## Sc4Ni2PdZn (R-3m)
DFT-r2SCAN results
mean Bader charge (Sc): 1.51 e
mean Bader charge (Ni): -1.51 e
mean Bader charge (Pd): -1.80 e
mean Bader charge (Zn): -1.22 e

## Sc2CO (C2/c)
DFT-r2SCAN results
mean Bader charge (Sc): 1.81 e
mean Bader charge (C): -2.13 e
mean Bader charge (O): -1.49 e

## MoGa5 (R-3c)
DFT-r2SCAN results
mean Bader charge (Mo): 0.14 e
mean Bader charge (Ga): -0.03 e

## YBi2 (I4/mcm)
r²SCAN+rVV10 results
mean Bader charge (Y): 1.65 e
mean Bader charge (Bi): -0.82 e